amorphous HfO2 surface bearing 6.7 OH groups per nm², reaction Hf(NMe2)4 → HfC8H24N4(H)* (in which the surface's O-H bond parts, with what it took from the surface in brackets; Hf(NMe2)4 = tetrakis(dimethylamido)hafnium) at a full inhibitor layer of 1-hexyne (bound by BuCCH + OH* → C6H9* + H2O; 5.0 per nm²), slab cell with a surface area of 1.19 nm²
functional: ωB97M-V//r2SCAN+rVV10
remark: not checked against measurements; a higher saddle may lie on the way; an unconfirmed saddle; one patch of a glass that a learned potential made; the inhibitors move aside, over an unknown barrier
transition-state energy (relative to the separated reactants): 1.58 eV
activation barrier (from the adsorbed state): 2.46 eV